rev-vdW-DF2//r2SCAN+rVV10 run on H-terminated Ge(110) (one H per surface Ge atom), etch step (*Ge)(*GeH)Ge(OH)2 + HF(g) → (*Ge)GeF(OH)2 + *GeH2 (HF breaking the Ge-Ge chain bond; once the site has reacted with 1 H2O), 1.36 nm² cell (remark: r2SCAN+rVV10 missed its lab check on barriers; a higher saddle may lie on the way) finished: activation energy from the adsorbed state = 1.67 eV, ΔE_TS vs. isolated reactants = 1.09 eV, reverse barrier = 0.76 eV
rev-vdW-DF2 run on gaseous Mn(C7H11)(PMe3)(CO)2 (C7H11 has SMILES C=C(C)[CH-]C(=C)C), from the crystal with space group Pnma, 4 formula units per primitive cell finished: total dipole moment = 3.87 D, mean Mn–C bond distance = 2.047 Å, mean Mn–P bond distance = 2.215 Å
r2SCAN run on zinc-blende GaAs [F-43m], interstitial F, charge +1 (remark: its structure depends on the supercell's size) finished: minimum fluorine–arsenic separation r_min = 1.88 Å, minimum fluorine–gallium separation r_min = 1.96 Å, F–As distance to the 2nd nearest As atom = 2.99 Å, F–Ga distance to the 2nd nearest Ga atom = 3.11 Å, interatomic distance r(F–Ga) to the 3rd closest Ga atom = 3.14 Å
RPBE//rev-vdW-DF2 run on reaction Ti(CH3)2(Cp)* → Ti(CH3)(Cp)* + CH3* on Si/Ti-terminated C54-TiSi2(131) (axes a < b < c) finished: reaction barrier measured from the adsorbed reactant = 0.05 eV
rev-vdW-DF2 run on dissociation of adsorbed SiH₃Cl into adsorbed SiH₃ and adsorbed Cl on the Si-terminated (011) surface of PtSi (b < a < c setting) precovered with 5.1 F per nm², 1.58 nm² cell (remark: not checked against measurements; the surface itself rearranges; the layer rearranges into a higher form than its reference, and a lower one may exist) finished: reaction energy for separately adsorbed reactants and products = 0.15 eV
HSE06 run on interstitial O near the interface of SiO2 on Si0.75Ge0.25(001) strained to Si, 7.0 Å into the Si0.75Ge0.25 from interface 2, bonded to 2 Si at charge 0 (remark: one site in one model) finished: total spin moment in charge state 0 = 0.00 μB, closest-neighbor bond length of the O atom, to Si, charge state 0 = 1.616 Å, q_IAO(O), charge state 0 = -0.91 e
r2SCAN run on cubic CoSi [P2₁3, No. 198], freestanding 0.62 nm (110) film, 12 atomic layers, both faces Si-terminated and cut 0.58 Å above the next Co/Si layer, with 3.7 O atoms/nm² adsorbed in an ordered layer on the top face, 300 K, current along [001] (remark: not checked against measurements; magnetic here, unlike the bulk, perhaps spuriously; functionals differ widely on its moments) finished: G_ball/W (ΔE_F = -0.2 eV) = 1.75 G₀/nm, G_ball/W (ΔE_F = -0.1 eV) = 1.04 G₀/nm, G_ball/W (ΔE_F = +0.1 eV) = 0.838 G₀/nm, G_ball/W (ΔE_F = +0.2 eV) = 1.98 G₀/nm
HSE06 ΔSCF run on SiO2 on Si3N4, O atom (bonded to 3 Si at 1.78 to 1.92 Å; 4.4 Å from the defect's centre; 1.7 Å into the amorphous SiO2 from the interface) at an O vacancy (charge +2; 5.2 Å into the amorphous SiO2 from the interface) in a stack (remark: atoms' shifts narrowly missed their lab check; one small model of the interface; not converged with the cell's size) finished: O 1s binding energy shift relative to the average inside the defect-free amorphous SiO₂ = 2.64 eV